DFT results

* Ru [Fm-3m], in hydrostatic tension: PBEsol (remark: past the first instability in r2SCAN) stress under hydrostatic tension at 16% mean linear strain 49.8 GPa, stress under hydrostatic tension at 18% mean linear strain 48.6 GPa
* titanium disilicide (TiSi$_2$) [Fddd], C54 structure, axes b < a < c, in hydrostatic tension: r2SCAN stress under hydrostatic tension at 0.8% mean linear strain 3.32 GPa, stress under hydrostatic tension at 2% mean linear strain 7.60 GPa, stress under hydrostatic tension at 4% mean linear strain 13.2 GPa, stress under hydrostatic tension at 6% mean linear strain 17.2 GPa, stress under hydrostatic tension at 8% mean linear strain 20.0 GPa